Relaxed structures from a DFT study of Se on P's site at the In core of the 30° Shockley partial in InP (F-43m)

They can include metastable forms and reference structures, such as a clean host or a free molecule. Learned potentials proposed many of the starting structures, and made any amorphous part.

The defect in the dipole's cell (In288P287Se, charge +1), relaxed in r2SCAN:
576
Lattice="22.3452 -20.4671 0.9988 21.172 20.4671 -0.9253 0 0 16.707" pbc="T T T"
P 13.005 9.789 -0.406
In 27.546 7.219 -0.254
P 27.513 9.775 -0.256
In 15.434 10.626 -0.277
In 29.906 10.644 -0.339
P 15.468 13.192 -0.25
P 17.894 6.388 -0.228
P 25.141 6.373 -0.196
In 20.314 7.226 -0.192
P 20.285 9.782 -0.208
In 22.699 10.627 -0.203
P 22.7 13.184 -0.163
In 17.894 14.039 -0.174
In 25.106 14.034 -0.198
In 25.215 3.819 -0.134
P 17.963 16.601 -0.081
P 25.131 16.59 -0.114
In 20.392 17.467 -0.058
In 15.858 0.442 0.034
In 22.936 0.414 0.023
P 13.521 -0.479 0.14
In 27.991 -2.98 0.237
In 13.548 -3.034 0.294
P 30.526 -7.231 0.393
P 32.97 -3.747 0.373
In 11.176 -6.567 0.485
In 32.944 -6.331 0.487
P 11.226 -4.051 0.495
P 8.737 -7.282 0.621
In 6.348 -3.006 0.74
In 35.403 -2.937 0.849
P 6.395 -0.442 0.874
In 4.063 0.47 0.995
P 42.968 -0.442 1.1
In 40.584 0.43 1.179
P 4.409 3.004 1.247
P 35.601 -0.4 1.29
In 6.861 3.834 1.307
P 6.922 6.39 1.422
In 35.917 3.916 1.545
P 9.976 -0.638 1.633
P 35.969 6.458 1.565
In 9.36 7.204 1.618
P 11.892 2.922 1.719
P 33.519 3.139 1.698
In 31.142 7.292 1.708
P 31.13 9.836 1.732
In 11.794 10.668 1.665
In 14.302 3.826 1.844
P 14.244 6.383 1.763
P 28.761 6.387 1.829
In 16.669 7.227 1.85
P 16.654 9.786 1.821
In 26.311 10.626 1.839
In 28.82 3.829 1.893
P 21.524 6.376 1.903
In 23.935 7.222 1.893
P 23.904 9.779 1.882
In 19.075 10.631 1.879
P 19.093 13.191 1.917
P 26.305 13.182 1.876
In 21.509 14.043 1.934
P 31.262 -0.452 1.981
P 19.182 2.976 1.953
P 26.424 2.969 1.958
In 21.595 3.821 1.968
P 21.567 16.601 2.027
In 23.979 17.468 2
P 24.172 -0.442 2.109
In 12.245 0.411 2.143
In 19.345 0.427 2.134
In 26.57 0.416 2.072
P 16.945 -0.426 2.185
P 19.534 -17.479 2.302
In 21.944 -16.614 2.253
P 22.008 -14.058 2.337
In 24.425 -13.208 2.342
In 21.995 -6.39 2.34
P 21.927 -3.836 2.263
In 17.101 -2.979 2.299
In 24.339 -2.992 2.271
In 33.493 0.679 2.346
In 17.204 -13.181 2.403
P 17.203 -10.63 2.428
P 24.445 -10.65 2.373
In 19.612 -9.788 2.377
In 26.866 -9.807 2.418
P 19.583 -7.234 2.359
P 26.855 -7.248 2.385
In 14.751 -6.402 2.449
P 14.707 -3.846 2.409
P 29.229 -3.84 2.357
In 31.644 -2.951 2.398
In 29.275 -6.397 2.461
In 9.963 -3.103 2.478
P 31.726 -10.686 2.562
In 12.374 -9.816 2.568
P 12.356 -7.267 2.61
P 34.162 -7.221 2.6
In 7.533 -6.436 2.718
In 36.595 -6.404 2.825
P 7.56 -3.884 2.777
In 7.827 0.43 2.804
P 36.659 -3.841 2.91
In 39.107 -3.007 3.014
P 2.977 -0.439 3.102
P 39.366 -0.457 3.236
In 0.592 0.437 3.164
In 36.978 0.382 3.362
P 8.136 2.93 3.378
P 37.1 2.963 3.577
In 10.593 3.725 3.747
P 10.584 6.309 3.728
In 34.77 7.281 3.672
In 32.372 3.994 3.816
P 32.343 6.52 3.8
In 13.001 7.211 3.834
P 13.006 9.785 3.771
In 29.924 10.659 3.834
P 17.887 6.374 3.949
In 27.554 7.238 3.919
P 27.524 9.793 3.919
In 15.431 10.633 3.899
P 15.457 13.198 3.922
P 15.525 2.971 3.97
P 30.033 2.969 3.967
In 17.953 3.816 4.026
In 25.214 3.823 4.039
P 25.151 6.379 3.979
In 20.307 7.221 3.985
P 20.287 9.78 3.967
In 22.701 10.631 3.974
P 22.716 13.192 4.011
In 17.882 14.039 4.006
In 25.126 14.05 3.978
In 30.115 0.39 4.108
P 22.814 2.97 4.064
P 17.946 16.599 4.106
P 25.192 16.613 4.06
In 20.368 17.464 4.123
P 27.729 -0.452 4.198
P 20.581 -0.437 4.207
In 15.659 0.425 4.236
In 22.974 0.419 4.189
P 23.134 -17.473 4.338
In 25.555 -16.61 4.343
In 20.718 -2.988 4.346
In 18.321 -16.621 4.4
P 25.63 -14.054 4.435
In 20.8 -13.205 4.431
P 23.206 -7.242 4.436
P 18.317 -3.838 4.381
P 25.561 -3.847 4.378
In 27.978 -2.995 4.419
P 13.22 -0.435 4.369
P 18.391 -14.061 4.475
In 28.055 -13.209 4.502
P 20.813 -10.647 4.463
P 28.09 -10.646 4.518
In 16.001 -9.793 4.528
In 23.227 -9.799 4.457
P 15.975 -7.244 4.52
In 18.378 -6.392 4.45
In 25.625 -6.402 4.463
P 32.987 -3.733 4.539
In 13.475 -2.986 4.476
P 13.601 -10.647 4.625
In 30.518 -9.799 4.63
P 30.531 -7.225 4.568
In 11.113 -6.358 4.672
In 32.949 -6.319 4.657
P 11.057 -3.767 4.689
P 8.732 -7.256 4.798
In 6.435 -2.998 4.907
In 35.451 -2.979 5.01
P 6.74 -0.439 4.998
In 4.298 0.429 5.136
In 33.586 0.658 5.142
P 42.884 -0.444 5.291
In 40.498 0.431 5.369
P 4.447 2.983 5.413
P 35.829 -0.477 5.479
In 6.886 3.818 5.464
P 6.933 6.38 5.585
In 35.95 3.903 5.68
P 35.978 6.449 5.743
In 9.364 7.204 5.786
In 11.794 10.669 5.838
P 11.84 2.886 5.926
P 33.565 3.107 5.869
P 14.229 6.359 5.944
In 31.136 7.3 5.906
P 31.127 9.842 5.915
In 14.272 3.794 6.033
In 28.809 3.834 6.032
P 28.755 6.392 6.002
In 16.657 7.213 6.024
P 16.65 9.775 5.992
In 26.309 10.62 6.016
P 19.189 2.976 6.127
P 26.416 2.97 6.132
In 21.601 3.821 6.144
P 21.526 6.376 6.078
In 23.937 7.22 6.067
P 23.902 9.776 6.059
In 19.072 10.623 6.053
P 19.096 13.184 6.086
P 26.298 13.175 6.059
In 21.512 14.041 6.104
P 31.466 -0.383 6.182
P 21.577 16.601 6.189
In 23.987 17.477 6.156
P 16.967 -0.436 6.281
P 24.148 -0.446 6.303
In 19.361 0.426 6.268
In 26.536 0.416 6.273
In 21.926 -16.612 6.43
P 21.923 -3.839 6.449
P 19.515 -17.479 6.476
P 22.001 -14.056 6.513
In 24.416 -13.198 6.52
P 24.446 -10.641 6.549
P 19.581 -7.235 6.543
In 21.992 -6.393 6.521
P 14.708 -3.855 6.536
P 29.256 -3.818 6.529
In 17.1 -2.987 6.455
In 24.334 -2.995 6.452
In 17.208 -13.183 6.576
P 17.203 -10.632 6.612
In 19.612 -9.789 6.557
In 26.868 -9.798 6.597
P 26.864 -7.237 6.562
In 14.757 -6.409 6.606
In 29.287 -6.381 6.634
In 31.673 -2.908 6.56
In 12.101 0.402 6.564
P 31.728 -10.687 6.735
In 12.372 -9.82 6.705
P 12.359 -7.273 6.7
P 34.16 -7.221 6.773
In 7.527 -6.451 6.907
In 9.926 -3.103 6.918
In 36.594 -6.411 7.009
P 7.527 -3.904 6.999
P 36.652 -3.851 7.111
In 39.091 -2.996 7.2
P 3.009 -0.427 7.189
In 7.682 0.448 7.231
In 0.616 0.438 7.275
P 39.314 -0.444 7.46
In 36.93 0.461 7.576
P 8.091 2.967 7.581
P 9.931 -0.63 7.744
P 37.102 3.011 7.761
In 34.759 7.287 7.841
In 10.561 3.744 7.943
P 10.575 6.323 7.907
P 13.005 9.788 7.946
In 32.359 3.906 7.955
P 32.353 6.457 7.966
In 12.996 7.214 8.01
In 29.906 10.643 8.015
P 15.554 2.976 8.142
P 29.997 3.002 8.132
P 17.894 6.388 8.125
In 27.547 7.219 8.099
P 20.284 9.782 8.145
P 27.512 9.774 8.098
In 15.436 10.62 8.074
P 15.472 13.184 8.092
In 30.173 0.457 8.209
P 22.81 2.967 8.244
In 17.967 3.836 8.197
In 25.215 3.819 8.219
P 25.141 6.373 8.158
In 20.313 7.226 8.161
In 22.698 10.627 8.15
P 22.7 13.185 8.19
In 17.896 14.036 8.178
In 25.106 14.035 8.155
P 25.131 16.591 8.239
P 27.785 -0.436 8.346
P 17.971 16.596 8.268
In 20.397 17.466 8.294
P 20.533 -0.432 8.393
In 15.858 0.442 8.387
In 22.937 0.414 8.377
P 23.14 -17.474 8.502
In 25.564 -16.613 8.5
In 20.7 -2.984 8.524
P 13.521 -0.479 8.494
In 18.335 -16.612 8.58
P 25.632 -14.057 8.6
In 20.803 -13.201 8.61
P 20.819 -10.645 8.64
In 23.232 -9.797 8.636
P 23.214 -7.24 8.613
In 18.362 -6.388 8.629
In 25.631 -6.396 8.637
P 18.293 -3.832 8.56
P 25.573 -3.839 8.552
In 13.547 -3.034 8.648
In 27.99 -2.981 8.585
P 18.395 -14.056 8.653
In 28.061 -13.222 8.668
P 28.09 -10.657 8.691
In 15.984 -9.791 8.705
P 15.954 -7.235 8.701
P 30.526 -7.231 8.744
P 32.97 -3.747 8.713
P 13.574 -10.626 8.801
In 30.516 -9.806 8.804
In 11.176 -6.567 8.84
In 32.944 -6.332 8.832
P 11.226 -4.052 8.849
P 8.737 -7.283 8.975
In 6.347 -3.005 9.093
In 35.408 -2.952 9.175
P 6.395 -0.441 9.228
In 4.062 0.47 9.349
P 42.972 -0.442 9.454
In 40.586 0.427 9.51
P 35.614 -0.408 9.605
P 4.408 3.004 9.6
In 6.861 3.834 9.66
P 6.921 6.39 9.775
In 35.923 3.901 9.862
P 35.971 6.445 9.913
P 9.976 -0.638 9.987
In 9.36 7.203 9.971
In 11.794 10.664 10.016
P 11.892 2.923 10.072
P 33.523 3.133 10.05
P 14.244 6.383 10.117
In 31.142 7.288 10.059
P 31.13 9.833 10.087
In 14.303 3.826 10.197
In 28.822 3.827 10.244
P 28.761 6.386 10.183
In 16.669 7.226 10.204
In 23.934 7.223 10.246
P 16.654 9.785 10.175
P 23.903 9.779 10.236
In 19.075 10.629 10.232
In 26.311 10.626 10.193
P 26.305 13.182 10.229
P 31.267 -0.448 10.337
P 19.182 2.976 10.306
P 26.426 2.97 10.312
In 21.594 3.822 10.321
P 21.523 6.377 10.256
P 19.094 13.189 10.271
In 21.51 14.042 10.288
In 26.57 0.417 10.423
P 21.568 16.601 10.382
In 23.981 17.468 10.354
P 16.944 -0.427 10.538
P 24.173 -0.442 10.463
In 12.244 0.411 10.497
In 19.344 0.427 10.487
P 19.533 -17.483 10.65
In 21.942 -16.616 10.604
P 21.927 -3.837 10.617
In 24.339 -2.993 10.623
In 33.516 0.661 10.639
P 22.007 -14.06 10.689
In 17.203 -13.186 10.749
In 24.424 -13.209 10.695
P 24.444 -10.651 10.726
In 19.611 -9.79 10.729
P 19.583 -7.236 10.712
P 26.854 -7.248 10.738
In 21.994 -6.391 10.693
P 29.227 -3.84 10.709
In 17.101 -2.98 10.653
In 31.638 -2.95 10.726
P 17.202 -10.635 10.78
In 26.865 -9.808 10.77
In 14.751 -6.403 10.802
In 29.274 -6.399 10.81
P 14.707 -3.846 10.762
In 9.962 -3.103 10.832
P 31.726 -10.687 10.915
In 12.373 -9.817 10.922
P 34.162 -7.223 10.95
P 12.356 -7.268 10.964
In 7.532 -6.436 11.071
P 7.559 -3.884 11.13
In 36.602 -6.429 11.167
P 36.677 -3.857 11.234
In 7.828 0.43 11.158
In 39.125 -3.022 11.366
P 2.977 -0.439 11.457
In 0.592 0.439 11.517
P 39.394 -0.469 11.593
In 37.047 0.428 11.559
P 8.136 2.93 11.732
P 37.099 2.971 11.923
In 34.773 7.274 12.019
In 10.594 3.725 12.1
P 10.584 6.309 12.082
P 13.005 9.786 12.125
In 32.374 3.995 12.166
P 32.344 6.518 12.153
In 13.001 7.21 12.187
In 29.923 10.659 12.186
P 15.525 2.971 12.323
P 30.036 2.966 12.322
P 17.887 6.374 12.304
P 25.15 6.379 12.332
In 20.307 7.221 12.34
In 27.553 7.238 12.271
P 20.287 9.78 12.322
P 27.523 9.793 12.272
In 15.431 10.63 12.254
In 22.701 10.631 12.328
P 15.456 13.198 12.278
In 25.126 14.05 12.332
P 22.813 2.97 12.417
In 17.953 3.817 12.38
In 25.213 3.823 12.391
P 22.716 13.192 12.366
In 17.885 14.033 12.362
P 25.192 16.613 12.414
In 22.972 0.419 12.542
In 30.104 0.387 12.462
P 17.95 16.595 12.465
In 20.373 17.464 12.479
P 27.724 -0.455 12.552
P 20.58 -0.437 12.56
In 15.659 0.426 12.589
P 23.133 -17.472 12.691
In 18.331 -16.617 12.746
In 25.555 -16.61 12.696
P 18.317 -3.839 12.734
P 25.561 -3.847 12.732
In 20.718 -2.989 12.7
P 13.22 -0.435 12.722
P 18.389 -14.06 12.826
P 25.629 -14.054 12.788
In 20.8 -13.205 12.783
P 20.812 -10.647 12.816
In 23.227 -9.799 12.811
P 23.206 -7.243 12.789
In 18.377 -6.393 12.803
In 25.625 -6.403 12.816
In 13.475 -2.985 12.829
In 27.978 -2.997 12.773
In 28.054 -13.21 12.855
P 28.088 -10.648 12.871
In 16.001 -9.795 12.88
P 15.974 -7.245 12.873
P 30.522 -7.229 12.921
P 32.955 -3.747 12.893
P 13.602 -10.653 12.977
In 30.516 -9.805 12.983
In 11.113 -6.358 13.026
In 32.94 -6.344 13.011
P 11.057 -3.767 13.043
P 8.732 -7.256 13.15
In 35.431 -3.164 13.339
In 6.436 -2.999 13.261
P 6.74 -0.439 13.351
In 33.512 0.695 13.435
In 4.298 0.429 13.491
P 42.882 -0.442 13.646
In 40.505 0.451 13.727
Se 35.902 -0.503 13.846
P 4.447 2.983 13.767
In 6.886 3.817 13.817
P 6.933 6.379 13.938
In 35.945 3.903 14.031
P 35.979 6.446 14.095
In 9.365 7.204 14.14
P 33.564 3.111 14.234
In 11.794 10.666 14.193
P 11.841 2.887 14.279
P 14.23 6.36 14.298
In 31.134 7.302 14.258
P 16.649 9.777 14.349
P 31.127 9.843 14.267
In 14.273 3.795 14.386
In 28.808 3.835 14.385
P 21.526 6.376 14.432
P 28.754 6.392 14.354
In 16.657 7.215 14.379
In 23.937 7.22 14.42
P 23.902 9.776 14.412
In 19.072 10.623 14.408
In 26.31 10.62 14.37
P 19.096 13.184 14.443
P 26.299 13.175 14.412
P 31.461 -0.391 14.545
P 19.189 2.975 14.48
P 26.415 2.97 14.484
In 21.6 3.821 14.497
In 21.512 14.041 14.459
P 21.576 16.601 14.546
In 23.988 17.477 14.511
P 16.966 -0.436 14.635
In 19.361 0.425 14.622
In 26.532 0.418 14.628
P 24.145 -0.446 14.655
P 19.516 -17.465 14.831
In 21.933 -16.608 14.784
P 21.923 -3.839 14.803
In 17.1 -2.987 14.809
In 24.335 -2.995 14.806
P 22.002 -14.052 14.867
In 17.21 -13.182 14.928
In 24.418 -13.196 14.873
P 24.446 -10.64 14.902
In 19.612 -9.789 14.911
P 19.58 -7.235 14.897
P 26.864 -7.237 14.916
In 21.992 -6.393 14.875
P 14.708 -3.856 14.888
P 29.255 -3.818 14.885
In 31.672 -2.916 14.939
In 12.103 0.403 14.918
P 17.203 -10.632 14.965
In 26.868 -9.798 14.951
In 14.757 -6.41 14.959
In 29.286 -6.382 14.993
P 31.727 -10.687 15.09
In 12.373 -9.821 15.057
P 12.359 -7.274 15.053
P 34.158 -7.222 15.131
In 7.527 -6.451 15.26
In 9.927 -3.101 15.271
In 36.595 -6.422 15.37
P 7.528 -3.904 15.352
P 36.644 -3.848 15.479
P 3.008 -0.427 15.543
In 39.091 -3.001 15.553
In 0.616 0.44 15.631
In 7.683 0.448 15.585
P 39.322 -0.443 15.812
P 8.091 2.966 15.934
P 9.932 -0.628 16.097
In 37.005 0.537 16.117
P 37.107 3.067 16.13
In 34.759 7.287 16.196
In 10.562 3.744 16.296
In 32.351 3.915 16.324
P 10.575 6.323 16.261
P 32.351 6.464 16.318
In 12.997 7.215 16.364
P 15.555 2.976 16.496
P 29.993 3.003 16.485
In 30.168 0.459 16.575
P 22.81 2.967 16.597
In 17.968 3.836 16.551
P 20.533 -0.433 16.746
P 27.781 -0.436 16.698
P 23.14 -17.473 16.856
In 18.354 -16.591 16.943
In 25.565 -16.612 16.854
P 18.293 -3.832 16.913
P 25.574 -3.838 16.906
In 20.7 -2.984 16.877
P 25.633 -14.056 16.954
P 18.399 -14.04 17.01
In 20.809 -13.194 16.966
In 28.062 -13.222 17.022
P 28.091 -10.657 17.045
P 20.821 -10.639 16.994
In 23.234 -9.794 16.99
P 23.215 -7.238 16.966
In 18.362 -6.387 16.982
In 25.632 -6.394 16.992
In 15.985 -9.79 17.059
P 15.954 -7.235 17.054
P 13.574 -10.626 17.153
In 30.516 -9.806 17.159
